First-principles data

SeOF [P1] by r2SCAN+rVV10 shifted to the HSE06 gap -> direct absorption onset at α = 1 μm⁻¹ 3.79 eV, calculated excess of the optical onset over the energy gap 0.50 eV, direct absorption onset at α = 10 μm⁻¹ 3.85 eV, direct optical absorption coefficient α at λ = 589 nm 0.00 per μm, ideal solar conversion efficiency of a 0.5 micron thick PV cell without phonon-assisted absorption 0.2 %
Cs3Ca2CdCl9 [P-3m1] by r2SCAN+rVV10 shifted to the HSE06 gap -> direct absorption onset at α = 1 μm⁻¹ 6.18 eV, calculated excess of the optical onset over the energy gap 0.25 eV, direct absorption onset at α = 10 μm⁻¹ 6.46 eV, direct optical absorption coefficient α at λ = 589 nm 0.00 per μm, ideal solar conversion efficiency of a 0.5 micron thick PV cell without phonon-assisted absorption 0.0 %
CsUCl6 [R-3m] by r2SCAN+U shifted to the HSE06 gap -> direct absorption onset at α = 1 μm⁻¹ 3.91 eV, calculated excess of the optical onset over the energy gap 0.21 eV, direct absorption onset at α = 10 μm⁻¹ 4.26 eV, direct optical absorption coefficient α at λ = 589 nm 0.00 per μm, ideal solar conversion efficiency of a 0.5 micron thick PV cell without phonon-assisted absorption 0.1 %
YAlGeO5 [C2/c] by r2SCAN shifted to the HSE06 gap -> direct absorption onset at α = 1 μm⁻¹ 5.55 eV, calculated excess of the optical onset over the energy gap 0.26 eV, direct absorption onset at α = 10 μm⁻¹ 6.52 eV, direct optical absorption coefficient α at λ = 589 nm 0.00 per μm, ideal solar conversion efficiency of a 0.5 micron thick PV cell without phonon-assisted absorption 0.0 %
La2B8O15 [P2/c] by r2SCAN shifted to the HSE06 gap -> direct absorption onset at α = 1 μm⁻¹ 7.15 eV, calculated excess of the optical onset over the energy gap 0.03 eV, direct absorption onset at α = 10 μm⁻¹ 7.61 eV, direct optical absorption coefficient α at λ = 589 nm 0.00 per μm, ideal solar conversion efficiency of a 0.5 micron thick PV cell without phonon-assisted absorption 0.0 %
Li2Al2Si4O11(OH)2·H2O [P1] by r2SCAN shifted to the HSE06 gap -> direct absorption onset at α = 1 μm⁻¹ 6.74 eV, calculated excess of the optical onset over the energy gap 0.62 eV, direct absorption onset at α = 10 μm⁻¹ 8.46 eV, direct optical absorption coefficient α at λ = 589 nm 0.00 per μm, ideal solar conversion efficiency of a 0.5 micron thick PV cell without phonon-assisted absorption 0.0 %
K2CoSi3O8 [P1] by r2SCAN+U shifted to the HSE06 gap -> direct absorption onset at α = 1 μm⁻¹ 4.81 eV, calculated excess of the optical onset over the energy gap 0.43 eV, direct absorption onset at α = 10 μm⁻¹ 6.70 eV, direct optical absorption coefficient α at λ = 589 nm 0.00 per μm, ideal solar conversion efficiency of a 0.5 micron thick PV cell without phonon-assisted absorption 0.0 %
Li4MgPoO6 [C2] by r2SCAN shifted to the HSE06 gap -> direct absorption onset at α = 1 μm⁻¹ 3.67 eV, calculated excess of the optical onset over the energy gap 0.21 eV, direct absorption onset at α = 10 μm⁻¹ 3.96 eV, direct optical absorption coefficient α at λ = 589 nm 0.00 per μm, ideal solar conversion efficiency of a 0.5 micron thick PV cell without phonon-assisted absorption 0.6 %
Sr2NpO4 [Pbam] by r2SCAN shifted to the HSE06 gap -> direct absorption onset at α = 1 μm⁻¹ 3.41 eV, calculated excess of the optical onset over the energy gap 0.19 eV, direct absorption onset at α = 10 μm⁻¹ 3.48 eV, direct optical absorption coefficient α at λ = 589 nm 0.00 per μm, ideal solar conversion efficiency of a 0.5 micron thick PV cell without phonon-assisted absorption 1.8 %
KHgI3 [Pna21] by r2SCAN+rVV10 shifted to the HSE06 gap -> direct absorption onset at α = 1 μm⁻¹ 2.93 eV, calculated excess of the optical onset over the energy gap 0.05 eV, direct absorption onset at α = 10 μm⁻¹ 3.38 eV, direct optical absorption coefficient α at λ = 589 nm 0.00 per μm, ideal solar conversion efficiency of a 0.5 micron thick PV cell without phonon-assisted absorption 5.4 %
Ra3Cr2H12 [P-3m1] by r2SCAN shifted to the HSE06 gap -> direct absorption onset at α = 1 μm⁻¹ 4.61 eV, calculated excess of the optical onset over the energy gap 0.15 eV, direct absorption onset at α = 10 μm⁻¹ 5.26 eV, direct optical absorption coefficient α at λ = 589 nm 0.00 per μm, ideal solar conversion efficiency of a 0.5 micron thick PV cell without phonon-assisted absorption 0.0 %
LiCd2GaS4 [I-42m] by r2SCAN shifted to the HSE06 gap -> direct absorption onset at α = 1 μm⁻¹ 3.11 eV, calculated excess of the optical onset over the energy gap 0.03 eV, direct absorption onset at α = 10 μm⁻¹ 4.05 eV, direct optical absorption coefficient α at λ = 589 nm 0.00 per μm, ideal solar conversion efficiency of a 0.5 micron thick PV cell without phonon-assisted absorption 3.4 %
CsRbFeCl4 [P-1] by r2SCAN+U+rVV10 shifted to the HSE06 gap -> direct absorption onset at α = 1 μm⁻¹ 3.94 eV, calculated excess of the optical onset over the energy gap 0.29 eV, direct absorption onset at α = 10 μm⁻¹ 5.79 eV, direct optical absorption coefficient α at λ = 589 nm 0.00 per μm, ideal solar conversion efficiency of a 0.5 micron thick PV cell without phonon-assisted absorption 0.1 %
KTl2GaCl6 [P-3m1] by r2SCAN+rVV10 shifted to the HSE06 gap -> direct absorption onset at α = 1 μm⁻¹ 5.34 eV, calculated excess of the optical onset over the energy gap 0.83 eV, direct absorption onset at α = 10 μm⁻¹ 5.52 eV, direct optical absorption coefficient α at λ = 589 nm 0.00 per μm, ideal solar conversion efficiency of a 0.5 micron thick PV cell without phonon-assisted absorption 0.0 %
PbMg3Cl8 [R-3m] by r2SCAN+rVV10 shifted to the HSE06 gap -> direct absorption onset at α = 1 μm⁻¹ 5.32 eV, calculated excess of the optical onset over the energy gap 0.51 eV, direct absorption onset at α = 10 μm⁻¹ 5.42 eV, direct optical absorption coefficient α at λ = 589 nm 0.00 per μm, ideal solar conversion efficiency of a 0.5 micron thick PV cell without phonon-assisted absorption 0.0 %
Rb2KH3 [Immm] by r2SCAN+rVV10 shifted to the HSE06 gap -> direct absorption onset at α = 1 μm⁻¹ 4.06 eV, calculated excess of the optical onset over the energy gap 0.01 eV, direct absorption onset at α = 10 μm⁻¹ 4.22 eV, direct optical absorption coefficient α at λ = 589 nm 0.00 per μm, ideal solar conversion efficiency of a 0.5 micron thick PV cell without phonon-assisted absorption 0.0 %
CsMgAcF6 [Imma] by r2SCAN shifted to the HSE06 gap -> direct absorption onset at α = 1 μm⁻¹ 8.40 eV, calculated excess of the optical onset over the energy gap 0.12 eV, direct absorption onset at α = 10 μm⁻¹ 9.73 eV, direct optical absorption coefficient α at λ = 589 nm 0.00 per μm, ideal solar conversion efficiency of a 0.5 micron thick PV cell without phonon-assisted absorption 0.0 %
RbNp2Br7 [Cmmm] by r2SCAN+rVV10 shifted to the HSE06 gap -> direct absorption onset at α = 1 μm⁻¹ 3.48 eV, calculated excess of the optical onset over the energy gap 0.07 eV, direct absorption onset at α = 10 μm⁻¹ 4.51 eV, direct optical absorption coefficient α at λ = 589 nm 0.00 per μm, ideal solar conversion efficiency of a 0.5 micron thick PV cell without phonon-assisted absorption 1.3 %
BaAlBO4 [Cm] by r2SCAN shifted to the HSE06 gap -> direct absorption onset at α = 1 μm⁻¹ 6.99 eV, calculated excess of the optical onset over the energy gap 0.93 eV, direct absorption onset at α = 10 μm⁻¹ 7.51 eV, direct optical absorption coefficient α at λ = 589 nm 0.00 per μm, ideal solar conversion efficiency of a 0.5 micron thick PV cell without phonon-assisted absorption 0.0 %
Co6OF11 [Amm2] by r2SCAN+U shifted to the HSE06 gap -> direct absorption onset at α = 1 μm⁻¹ 2.91 eV, calculated excess of the optical onset over the energy gap 0.25 eV, direct absorption onset at α = 10 μm⁻¹ 2.95 eV, direct optical absorption coefficient α at λ = 589 nm 0.00 per μm, ideal solar conversion efficiency of a 0.5 micron thick PV cell without phonon-assisted absorption 4.9 %
SrCa2VCl8 [P2/m] by r2SCAN+U+rVV10 shifted to the HSE06 gap -> direct absorption onset at α = 1 μm⁻¹ 5.37 eV, calculated excess of the optical onset over the energy gap 1.03 eV, direct absorption onset at α = 10 μm⁻¹ 7.14 eV, direct optical absorption coefficient α at λ = 589 nm 0.00 per μm, ideal solar conversion efficiency of a 0.5 micron thick PV cell without phonon-assisted absorption 0.0 %
ZnScGaO4 [R3m] by r2SCAN shifted to the HSE06 gap -> direct absorption onset at α = 1 μm⁻¹ 4.25 eV, calculated excess of the optical onset over the energy gap 0.04 eV, direct absorption onset at α = 10 μm⁻¹ 5.33 eV, direct optical absorption coefficient α at λ = 589 nm 0.00 per μm, ideal solar conversion efficiency of a 0.5 micron thick PV cell without phonon-assisted absorption 0.0 %
CaCuP2O7 [P-1] by r2SCAN shifted to the HSE06 gap -> direct absorption onset at α = 1 μm⁻¹ 4.27 eV, calculated excess of the optical onset over the energy gap 0.01 eV, direct absorption onset at α = 10 μm⁻¹ 4.38 eV, direct optical absorption coefficient α at λ = 589 nm 0.00 per μm, ideal solar conversion efficiency of a 0.5 micron thick PV cell without phonon-assisted absorption 0.0 %
BaGaH5 [P2_1] by r2SCAN shifted to the HSE06 gap -> direct absorption onset at α = 1 μm⁻¹ 4.55 eV, calculated excess of the optical onset over the energy gap 0.38 eV, direct absorption onset at α = 10 μm⁻¹ 4.99 eV, direct optical absorption coefficient α at λ = 589 nm 0.00 per μm, ideal solar conversion efficiency of a 0.5 micron thick PV cell without phonon-assisted absorption 0.0 %
YInS3 [Ama2] by r2SCAN+rVV10 shifted to the HSE06 gap -> direct absorption onset at α = 1 μm⁻¹ 3.16 eV, calculated excess of the optical onset over the energy gap 0.13 eV, direct absorption onset at α = 10 μm⁻¹ 3.83 eV, direct optical absorption coefficient α at λ = 589 nm 0.00 per μm, ideal solar conversion efficiency of a 0.5 micron thick PV cell without phonon-assisted absorption 3.2 %
K6U5V2O23 [P21/c] by r2SCAN shifted to the HSE06 gap+SOC -> direct absorption onset at α = 1 μm⁻¹ 3.52 eV, calculated excess of the optical onset over the energy gap 0.10 eV, direct absorption onset at α = 10 μm⁻¹ 4.19 eV, direct optical absorption coefficient α at λ = 589 nm 0.00 per μm, ideal solar conversion efficiency of a 0.5 micron thick PV cell without phonon-assisted absorption 1.2 %
LiZnInF6 [P42nm] by r2SCAN shifted to the HSE06 gap -> direct absorption onset at α = 1 μm⁻¹ 7.22 eV, calculated excess of the optical onset over the energy gap 0.68 eV, direct absorption onset at α = 10 μm⁻¹ 8.04 eV, direct optical absorption coefficient α at λ = 589 nm 0.00 per μm, ideal solar conversion efficiency of a 0.5 micron thick PV cell without phonon-assisted absorption 0.0 %
KZnVCl6 [C2/c] by r2SCAN+U+rVV10 shifted to the HSE06 gap -> direct absorption onset at α = 1 μm⁻¹ 3.12 eV, calculated excess of the optical onset over the energy gap 0.10 eV, direct absorption onset at α = 10 μm⁻¹ 5.46 eV, direct optical absorption coefficient α at λ = 589 nm 0.00 per μm, ideal solar conversion efficiency of a 0.5 micron thick PV cell without phonon-assisted absorption 1.1 %
SrVHTeO6 [P2_1/c] by r2SCAN shifted to the HSE06 gap -> direct absorption onset at α = 1 μm⁻¹ 4.70 eV, calculated excess of the optical onset over the energy gap 0.02 eV, direct absorption onset at α = 10 μm⁻¹ 4.76 eV, direct optical absorption coefficient α at λ = 589 nm 0.00 per μm, ideal solar conversion efficiency of a 0.5 micron thick PV cell without phonon-assisted absorption 0.0 %
C12H11Br2HgN3O2 [P-1] by r2SCAN+rVV10 shifted to the HSE06 gap -> direct absorption onset at α = 1 μm⁻¹ 2.79 eV, calculated excess of the optical onset over the energy gap 0.06 eV, direct absorption onset at α = 10 μm⁻¹ 2.91 eV, direct optical absorption coefficient α at λ = 589 nm 0.00 per μm, ideal solar conversion efficiency of a 0.5 micron thick PV cell without phonon-assisted absorption 6.2 %
LiTlF4 [I4_1/a] by r2SCAN shifted to the HSE06 gap -> direct absorption onset at α = 1 μm⁻¹ 4.96 eV, calculated excess of the optical onset over the energy gap 0.21 eV, direct absorption onset at α = 10 μm⁻¹ 5.39 eV, direct optical absorption coefficient α at λ = 589 nm 0.00 per μm, ideal solar conversion efficiency of a 0.5 micron thick PV cell without phonon-assisted absorption 0.0 %
C13H15IO4 [P1] by r2SCAN+rVV10 shifted to the HSE06 gap -> direct absorption onset at α = 1 μm⁻¹ 5.17 eV, calculated excess of the optical onset over the energy gap 0.40 eV, direct absorption onset at α = 10 μm⁻¹ 5.52 eV, direct optical absorption coefficient α at λ = 589 nm 0.00 per μm, ideal solar conversion efficiency of a 0.5 micron thick PV cell without phonon-assisted absorption 0.0 %